Computed values

We ran PET-OMAD-S (machine-learned potential) on Ti4SnC2Se [P-6m2] and found that its elastic constant C44 is 110.0 GPa, its Poisson's ratio (Hill average) is 0.222, its longitudinal speed of sound in a polycrystal is 6.703 km/s, its transverse speed of sound in a polycrystal is 4.006 km/s and its elastic Debye temperature is 550.3 K. When Fe3B2 [P4/mbm] is calculated with PET-OMat-S (machine-learned potential), the elastic constant C44 is 167.7 GPa, the Poisson's ratio (Hill average) is 0.277, the longitudinal speed of sound in a polycrystal is 7.174 km/s, the transverse speed of sound in a polycrystal is 3.984 km/s and the elastic Debye temperature is 643.3 K. We ran PET-OMat-S (machine-learned potential) on NiCo3Al4 [P4/mmm] and found that its elastic constant C44 is 133.6 GPa, its Poisson's ratio (Hill average) is 0.298, its longitudinal speed of sound in a polycrystal is 6.727 km/s, its transverse speed of sound in a polycrystal is 3.611 km/s and its elastic Debye temperature is 528.5 K. We ran Stillinger-Weber (force field) on Cd4HgZnTe6 [P3m1] and found that its elastic constant C44 is 16.40 GPa, its Poisson's ratio (Hill average) is 0.314, its longitudinal speed of sound in a polycrystal is 3.351 km/s, its transverse speed of sound in a polycrystal is 1.745 km/s and its elastic Debye temperature is 181.5 K. We ran MACE-MPA-0 (machine-learned potential) on NbMnGa [P63/mmc] and found that its elastic constant C44 is 52.32 GPa, its Poisson's ratio (Hill average) is 0.307, its longitudinal speed of sound in a polycrystal is 5.308 km/s, its transverse speed of sound in a polycrystal is 2.801 km/s and its elastic Debye temperature is 376.2 K. We ran MACE-MPA-0 (machine-learned potential) on BeMg2Se2Te [P3m1] and found that its elastic constant C44 is 17.65 GPa, its Poisson's ratio (Hill average) is 0.313, its longitudinal speed of sound in a polycrystal is 4.803 km/s, its transverse speed of sound in a polycrystal is 2.506 km/s and its elastic Debye temperature is 282.9 K. When Nb4B2TiSe [P-6m2] is calculated with MACE-MPA-0 (machine-learned potential), the elastic constant C44 is 41.77 GPa, the Poisson's ratio (Hill average) is 0.359, the longitudinal speed of sound in a polycrystal is 5.431 km/s, the transverse speed of sound in a polycrystal is 2.543 km/s and the elastic Debye temperature is 344.1 K. When Pb2Sn2MgTe5 [R3m] is calculated with PET-OMat-S (machine-learned potential), the elastic constant C44 is 29.26 GPa, the Poisson's ratio (Hill average) is 0.294, the longitudinal speed of sound in a polycrystal is 3.087 km/s, the transverse speed of sound in a polycrystal is 1.668 km/s and the elastic Debye temperature is 173.3 K. When BaLaPt [P4/nmm] is calculated with r²SCAN, the elastic constant C44 is 2.35 GPa and the Poisson's ratio (Hill average) is 0.403. When WC-type molybdenum mononitride [P-6m2] is calculated with SevenNet-l3i5 (machine-learned potential), the elastic constant C44 is 82.04 GPa, the Poisson's ratio (Hill average) is 0.365, the longitudinal speed of sound in a polycrystal is 7.471 km/s, the transverse speed of sound in a polycrystal is 3.449 km/s and the elastic Debye temperature is 531.8 K. When Nb5WC3N3 [P3m1] is calculated with PET-OMAD-S (machine-learned potential), the elastic constant C44 is 148.0 GPa, the Poisson's ratio (Hill average) is 0.260, the longitudinal speed of sound in a polycrystal is 7.474 km/s, the transverse speed of sound in a polycrystal is 4.257 km/s and the elastic Debye temperature is 636.7 K. We ran SevenNet-0 (machine-learned potential) on CsClF [I4/mmm] and found that its elastic constant C44 is 1.46 GPa, its Poisson's ratio (Hill average) is 0.367, its longitudinal speed of sound in a polycrystal is 2.385 km/s, its transverse speed of sound in a polycrystal is 1.092 km/s and its elastic Debye temperature is 117.8 K.